DFT results

Crystal & Space group & Theory & Total DOS at the Fermi energy calculated with SOC [per eV per atom] \\
\hline
CaYPt4Sn2 & P-6m2, #187 & DFT-r2SCAN & 0.51 \\